bare (-111) surface of monoclinic HfO<sub>2</sub>, surface Hf atom (bonded to 5 O, and to F of the adsorbate; 1.1 Å below the adsorbate-free surface's top heavy atom) beside reacted F2 (split into 2 × F (on Hf)), coverage 0.76 per nm² / HSE06 ΔSCF on r²SCAN+rVV10 geometries (remark: its lab check passed, but had no case like this; its calibration, in a metal, may not carry over; other products may be lower; less sure for a transition metal in a compound) / core-level Hf 4f7/2 binding energy (from the vacuum level of the adsorbate-free surface, calibrated to one measured line) 21.79 eV
O dangling bond (backed by one Si) with added H near the interface of SiO2 on the polar faces of 4H-SiC, 3.3 Å into the amorphous SiO2 from interface 1, the Si face, (0001), of 4H-SiC against SiO2 / r2SCAN (remark: one site in one model; this method missed its lab check) / O-H bond length (charge state 0) 0.968 Å / harmonic O-H stretch wavenumber (charge state 0) 3642 cm-1 / anharmonic O-H stretch wavenumber (charge state 0) 3409 cm-1 / harmonic O-D stretch wavenumber (charge state 0) 2652 cm-1 / anharmonic O-D stretch wavenumber (charge state 0) 2528 cm-1